GaGeI in Cmcm; r2SCAN+rVV10; magnitude of the Ge quadrupole coupling constant 13.2 MHz; highest zero-field quadrupole resonance frequency of the Ge nuclei 2.15 MHz; principal component of the electric field gradient at the iodine site -46.2 ×10²¹ V/m²; electric field gradient asymmetry η at the iodine nucleus 0.29; magnitude of the I quadrupole coupling constant 769 MHz; highest zero-field quadrupole resonance frequency of the I nuclei 227 MHz
hexagonal SrTcH₉ in #194; r2SCAN meta-GGA; magnitude of the Tc quadrupole coupling constant 6.33 MHz; highest zero-field quadrupole resonance frequency of the Tc nuclei 1.06 MHz
tetragonal Zr₂Ni₂Zn in #127; r2SCAN meta-GGA; magnitude of the Ni quadrupole coupling constant 22.3 MHz; highest zero-field quadrupole resonance frequency of the Ni nuclei 11.2 MHz; principal component of the electric field gradient at the zinc site 4.38 ×10²¹ V/m²; electric field gradient asymmetry η at the zinc nucleus 0.00; magnitude of the Zn quadrupole coupling constant 12.9 MHz; highest zero-field quadrupole resonance frequency of the Zn nuclei 3.88 MHz
RbSrUBr6 in P-31c; r2SCAN+U; magnitude of the Sr quadrupole coupling constant 7.53 MHz; highest zero-field quadrupole resonance frequency of the Sr nuclei 1.25 MHz; principal component of the electric field gradient at the bromine site -6.76 ×10²¹ V/m²; electric field gradient asymmetry η at the bromine nucleus 0.71; magnitude of the Br quadrupole coupling constant 50.4 MHz; highest zero-field quadrupole resonance frequency of the Br nuclei 27.3 MHz
LaRuPO in P4/nmm; r2SCAN meta-GGA; magnitude of the Ru quadrupole coupling constant 57.0 MHz; highest zero-field quadrupole resonance frequency of the Ru nuclei 17.1 MHz; principal component of the electric field gradient at the phosphorus site -2.63 ×10²¹ V/m²; electric field gradient asymmetry η at the phosphorus nucleus 0.00; principal component of the electric field gradient at the oxygen site 0.81 ×10²¹ V/m²; electric field gradient asymmetry η at the oxygen nucleus 0.00
tetragonal TiPt₆In in #123; r2SCAN meta-GGA; magnitude of the In quadrupole coupling constant 52.3 MHz; highest zero-field quadrupole resonance frequency of the In nuclei 8.71 MHz
orthorhombic MoNi₆Zn in #25; r2SCAN meta-GGA; magnitude of the Zn quadrupole coupling constant 1.48 MHz; highest zero-field quadrupole resonance frequency of the Zn nuclei 0.417 MHz
monoclinic RbKSiTeS₂ in #12; r2SCAN+rVV10; magnitude of the K quadrupole coupling constant 1.53 MHz; highest zero-field quadrupole resonance frequency of the K nuclei 0.809 MHz; principal component of the electric field gradient at the silicon site -3.13 ×10²¹ V/m²; electric field gradient asymmetry η at the silicon nucleus 0.66; principal component of the electric field gradient at the tellurium site 51.0 ×10²¹ V/m²; electric field gradient asymmetry η at the tellurium nucleus 0.10
tetragonal BaPtIn₂Ge in #107; r2SCAN meta-GGA; magnitude of the In quadrupole coupling constant 249 MHz; highest zero-field quadrupole resonance frequency of the In nuclei 41.4 MHz; principal component of the electric field gradient at the germanium site -3.19 ×10²¹ V/m²; electric field gradient asymmetry η at the germanium nucleus 0.00; magnitude of the Ge quadrupole coupling constant 15.1 MHz; highest zero-field quadrupole resonance frequency of the Ge nuclei 2.52 MHz
BiGaGeO5 in C2/c; r2SCAN meta-GGA; magnitude of the Ga quadrupole coupling constant 46.9 MHz; highest zero-field quadrupole resonance frequency of the Ga nuclei 24.6 MHz; principal component of the electric field gradient at the germanium site -4.31 ×10²¹ V/m²; electric field gradient asymmetry η at the germanium nucleus 0.98; magnitude of the Ge quadrupole coupling constant 20.4 MHz; highest zero-field quadrupole resonance frequency of the Ge nuclei 3.12 MHz
tetragonal Ir₂HfAl in #123; r2SCAN meta-GGA; magnitude of the Al quadrupole coupling constant 1.20 MHz; highest zero-field quadrupole resonance frequency of the Al nuclei 0.359 MHz
ZrPd4In3 in P4/mmm; r2SCAN meta-GGA; magnitude of the Pd quadrupole coupling constant 26.5 MHz; highest zero-field quadrupole resonance frequency of the Pd nuclei 7.05 MHz